Compound; Space group; Method; Remark; Result; lab value
TiVP; Pnma; r2SCAN; -; "r2SCAN resistivity of a square wire of width 8 nm at 300 K, including any spin-orbit correction 56.3 uOhm cm; electron Drude lifetime τD at T = 300 K from r2SCAN, with spin–orbit correction if any 19.0 fs; phonon contribution to the resistivity at 77 K from Ziman's formula with the r2SCAN functional and any spin-orbit coupling (SOC) correction 2.29 uOhm cm; r2SCAN plasma energy including any spin-orbit correction 2.75 eV; phonon-limited TCR at 300 K (r2SCAN, including any SOC correction) 0.421 % per K; resistivity along the most resistive direction divided by that along the least resistive (r²SCAN, any spin-orbit correction included) 1.35"; -
Os2AuBe3; No. 123; r2SCAN; -; total magnetic moment per atom 0.00 μB per atom; -
Sc5PS4; No. 71; PBEsol; -; resistivity of a square wire of width 8 nm at 300 K 28.7 uOhm cm; -
Zr3C2Bi; No. 194; r2SCAN; -; incompressibility 147 GPa; -
BaPtIn6; No. 123; r2SCAN; -; incompressibility 58 GPa; -
sodium orthotitanate (Na4TiO4); No. 2; HSE06; without LO-TO splitting; highest Γ-point phonon frequency 779 cm-1; -
ScSi2; Cmcm; r2SCAN; -; enthalpy of formation -0.51 eV per atom; -
chalcopyrite copper gallium telluride; -; HSE06; -; "calculated minimum direct energy gap 1.33 eV; calculated band gap in the presence of spin-orbit coupling 1.09 eV; calculated density 5.83 g cm⁻³; decomposition energy (negative if stable) -73 meV atom⁻¹"; band gap = 1.23 eV (chalcopyrite), band gap = 1.24 eV (300 K, p-type), density = 5.99 g/cm³ (chalcopyrite)
Cu2BeSiS4; No. 121; strained cells' stresses (r2SCAN); -; longitudinal elastic modulus (AMSET input) 155 GPa; -
Hf2Zr2N3; C2/m; Meep, on r2SCAN; -; "ER of the wire-grid polarizer (WGP) at 365 nm 20.4 dB; 365 nm transmittance as a wire-grid polarizer 64 %"; -
DyNi2B2; C2/c; PBEsol; -; resistivity of a square wire of width 8 nm at 300 K 48.1 uOhm cm; -
KSb3O4Cl2; No. 38; r2SCAN+rVV10; -; "phononic thermal conductivity κph parallel to the crystallographic a axis at 300 K from the BTE at the r2SCAN level 3.38 W/m-K; κL along b at 300 K (r2SCAN, phonon BTE) 3.23 W/m-K; lattice thermal conductivity along [001] at 300 K obtained by solving the BTE with r2SCAN force constants 1.01 W/m-K; Λ at κ_cum/κL = 0.5 (r2SCAN phonon BTE, 300 K) 14.9 nm; isotopically pure average lattice thermal conductivity at 300 K (r2SCAN, BTE) 2.55 W/m-K; Γ_4ph/Γ_total of heat-carrying phonons at 300 K (r2SCAN, BTE) 7.8 %"; -
Ag5GaSn; C2/c; r2SCAN, with independent particles; -; "k_film(193 nm) 1.36; index of refraction of the film at 193 nm 1.00"; -
BaY2Si3O10; P21/m; PBE0; -; enthalpy of formation -3.32 eV per atom; -
CaMn2SnO6; R3; r2SCAN+U; -; cell volume per atom 11.6 Å3/atom; -
hexagonal FeInO3; P63/mmc; r2SCAN; without scattering by spins; "phononic thermal conductivity κph parallel to the crystallographic a axis at 300 K from the BTE at the r2SCAN level 20.19 W/m-K; κL along b at 300 K (r2SCAN, phonon BTE) 20.19 W/m-K; lattice thermal conductivity along [001] at 300 K obtained by solving the BTE with r2SCAN force constants 17.59 W/m-K; isotopically pure average lattice thermal conductivity at 300 K (r2SCAN, BTE) 19.37 W/m-K; lattice contribution to the thermal conductivity at 300 K, maximized over direction (Boltzmann equation, r2SCAN functional) 20.19 W/m-K"; -